First-principles data

Task: estimate the DFT-r2SCAN result for cubic ordered CoSi1.5Ge0.5 (Pn-3m, cubic).
Answer: highest Γ-point phonon frequency of the simulation cell 359.3 cm^-1 and mixing energy relative to CoSi2 and CoGe2 in the Fm-3m structure 33.92 meV per atom

Q: What does DFT-r2SCAN give for monoclinic Ga3Al2Bi3Sb2 (gallium aluminum bismuth antimonide) (C2, monoclinic)?
A: The highest Γ-point phonon frequency of the simulation cell is 296.3 cm^-1 and the mixing energy relative to Ga3Al2Sb5 and Ga3Al2Bi5 in the C2 structure is 7.171 meV per atom.

Q: What does DFT (LDA) give for Tl2SBr3Cl3 (Fmm2)?
A: The highest Γ-point phonon frequency of the simulation cell is 335.1 cm^-1.

Task: estimate the rev-vdW-DF2 result for monoclinic ordered GeS0.5Te0.5Se (Cm, monoclinic).
Answer: highest Γ-point phonon frequency of the simulation cell 361.6 cm^-1 and mixing energy relative to Ge2SSe3 and Ge2STe3 in the Cm structure -2.455 meV per atom

Task: estimate the MACE-MPA-0 (machine-learned potential) result for Na5LiO6 (R32).
Answer: highest Γ-point phonon frequency of the simulation cell 760.6 cm^-1

Task: estimate the EAM (force field) result for tetragonal intermetallic Fe2PdPt (I-4m2, tetragonal).
Answer: highest Γ-point phonon frequency of the simulation cell 243.4 cm^-1

Task: estimate the PET-OMat-S (machine-learned potential) result for cubic Mn3GaC (manganese gallium carbide) (Pm-3m, cubic).
Answer: highest Γ-point phonon frequency of the simulation cell 710.9 cm^-1

Q: What does r²SCAN+D3(BJ)-ATM give for trigonal SrBaSeSO8 (P3m1, trigonal)?
A: The highest Γ-point phonon frequency of the simulation cell is 1163 cm^-1.